Computed values

Crystal & Case & Theory & Remark & Tilt of the tails from the surface normal [degrees] \\
\hline
Al2O3(0001) (α phase, clean surface) & ordered monolayer of the thiol C11H24OS (R-SH → RS* + H*, R = 11-hydroxyundecyl, H* on a surface anion), 1-molecule cell, 5.11 molecules/nm² & rev-vdW-DF2 & this kind of calculation missed its lab check; such tilts were far too large & 29 \\
bare monoclinic ZrO2(-111) & ordered monolayer of the thiol C4H10S (R-SH → RS* + H*, R = butyl, H* on a surface anion), 2.25 molecules per nm², 1 per cell & rev-vdW-DF2 & this kind of calculation missed its lab check; such tilts were far too large & 86 \\